DFT results

We ran r²SCAN on an O atom (bonded to 1 In, 1 Ga and 2 Zn; 3.11 Å from the defect) at interstitial H (charge -1; as a hydroxyl; nearest metals Ga at 2.2 Å, Zn at 2.4 Å, Ga at 2.4 Å, In at 2.9 Å and Ga at 3.0 Å) in InGaZnO4 in the amorphous state (remark: not checked against measurements; a learned potential made the glass; metals trap two of the electrons, and in HSE06 such forms are almost never as stable as charge +1; includes a lasting rearrangement of the glass; without the cell's charged background, about 0.2 eV higher per unit of positive charge; with the core hole its sign may differ) and found that its initial-state O 1s core-level shift (CLS) from the mean O binding energy in the defect-free film is 0.16 eV and its initial-state O 1s core-level binding energy shift relative to the same atom in the defect-free structure is -0.18 eV.